compound; symmetry; method; remark; net magnetic moment μ [μB/atom]
Zr₄C₂SF₂; R3m, #160; r2SCAN meta-GGA; -; 0.0
1T-PdTe₂; -; r2SCAN+rVV10; -; 0.0
SnGaAsO₆; P312, #149; r2SCAN meta-GGA; -; 0.0
NiVH₃; Cmcm, #63; r2SCAN meta-GGA; -; 0.0
Ga₄Ir₃Ge₃; Im3̄m, #229; r2SCAN meta-GGA; -; 0.0
Bi₂LaSrS₄F₂; P4mm, #99; r2SCAN meta-GGA; -; 0.0
CdTe; Pm3̄n, #223; r2SCAN+rVV10; -; 0.0
1T'-TaTe₂; -; r2SCAN+rVV10; -; 0.0
Ga₂ZnGeN₄; Pc, #7; r2SCAN meta-GGA; -; 0.0
Y₂S₃; Pnma, #62; r2SCAN+rVV10; -; 0.0
Ca3(AsO4)2; P21/c; r2SCAN meta-GGA; -; 0.0
beta-MoTe₂; -; r2SCAN+rVV10; -; 0.0
LiZrPtTl; F-43m; r2SCAN+rVV10; -; 0.0
AuBiO₂; P2₁2₁2₁, #19; r2SCAN meta-GGA; -; 0.0
Dy5AsSe5; C2/m; r2SCAN+rVV10; 4f moments left out; 0.0
rhombohedral GeTe; -; HSEsol; -; 0.0
Cs₂Nd₂SeO₆TeI₄; P2₁/m, #11; HSE06 hybrid DFT; 4f moments left out; 0.0
TiGe₂O₆; P4₂/mnm, #136; r2SCAN meta-GGA; -; 0.0
Ga₂Co₄FeSc; I4₁/amd, #141; GGA-PBEsol; -; 0.6
FeMn₂KO₆; C2/m, #12; r2SCAN+U; the magnetic order is undecided; 0.1
CuOs₈Mn; P3̄m1, #164; r2SCAN meta-GGA; -; 0.0
Ni3PtZn4; P4/mmm; r2SCAN meta-GGA; -; 0.0
In₄LaRbI₈; P1, #1; r2SCAN+rVV10; -; 0.0
Tl2AlGe3SiBO12; I-4; r2SCAN meta-GGA; -; 0.0
Ir₂BiSbSe₂; P2₁, #4; r2SCAN meta-GGA; -; 0.0
ZnCuF₄; C2/m, #12; r2SCAN+U; -; 0.0
FeRh3Ga4; Im-3m; GGA-PBEsol; -; 0.0
NaCdSb; P-43m; r2SCAN meta-GGA; -; 0.0
In3SbTe2; Immm; r2SCAN meta-GGA; -; 0.0
Ni₃B; Pnma, #62; r2SCAN meta-GGA; -; 0.0
Os₃ReTi₄; Im3̄m, #229; r2SCAN meta-GGA; -; 0.0
SiS₂; P4₂/nmc, #137; r2SCAN+rVV10; -; 0.0